Within DFT-LDA, a monoclinic Pb<sub>2</sub>FeBiO<sub>6</sub>(010) slab in C2/m (8.5 Å film) (remark: not the ground state) is found to have a net magnetic moment μ of 0.4 Bohr magnetons per atom.
Within r2SCAN+SOC, a Cd-on-Zn substitution (Cd<sub>Zn</sub>) in tetragonal MgAuZn<sub>2</sub> in I4/mmm (1 in 16) (remark: doubtful) is found to have a mean density of states in a window of roughly ±0.4 eV centred on E<sub>F</sub> of 0.222 states/eV per atom.
trigonal SrRuTeO<sub>6</sub> in P312 was studied in HSE06 hybrid DFT, where its maximum spin magnetic moment on a single atom equals 1.338 Bohr magnetons.
A Ti-on-Ta substitution (Ti<sub>Ta</sub>) in tetragonal Ta<sub>2</sub>NbGa<sub>2</sub> in P4/mbm (1 in 12) was studied in r2SCAN meta-GGA, where its mean density of states in a window of roughly ±0.4 eV centred on E<sub>F</sub> equals 0.381 states/eV per atom.